- rhombohedral AlCa2Ir (space group R3m): r2SCAN+rVV10 Fermi-level density of states 0.59 per eV per atom
- K6Na3AlSb4 (space group P63/mmc): r2SCAN+rVV10 occupied Sb 5p band centre relative to the VBM -0.89 eV